Q: What does PBEsol on HSE06 geometries give for Zn on Al's site next to a vacancy of N in wurtzite AlN in P63mc (charge +1, spin 1/2, about Cs symmetry, nucleus: Al with 4 N at 1.87 to 1.92 Å, 2.99 Å from the atom with the most spin, mean of 2 alike) (remark: the sign means little, as η is near 1)?
A: The e²qQ/h of ²⁷Al is -3.09 MHz.

Q: What does HSE06 give for Ga_Al–V_Al in θ-alumina in C2/m (charge -2, spin 1/2, on the Al site with 4 O at a mean 1.77 Å and the Al site with 4 O at a mean 1.77 Å, about C1 symmetry, nucleus: Al with 6 O at 1.84 to 1.97 Å, part of the defect, 3.54 Å from the atom with the most spin)?
A: The e²qQ/h of ²⁷Al is 5.70 MHz, the quadrupole asymmetry parameter is 0.59 and the spin density integrated over the atom's Voronoi cell is 0.000 electrons.